* PbSeTe$_{3}$Zn$_{3}$ (Pmm2): DFT-LDA effective mass of electrons 0.23 mₑ
* C$_{4}$Si$_{3}$Ti (Amm2): M08-SO calculated E$_{gap}$ 4.85 eV
* Ge$_{4}$HfNi$_{4}$Ti$_{2}$Zr (Pm): HSE06 hybrid DFT density ρ 7.891 g/cm3, mean nearest-neighbour (NN) spacing 2.424 angstrom, lattice parameter a 7.001 angstrom, length of lattice vector b 4.043 angstrom, lattice parameter c 7.021 angstrom, ∠(a, c) of the conventional cell 109.4 deg
* CdMg$_{2}$Se$_{4}$Zn (R3m): PET-MAD-S 1.6 (machine-learned potential) atomic volume 26.0 Å³ per atom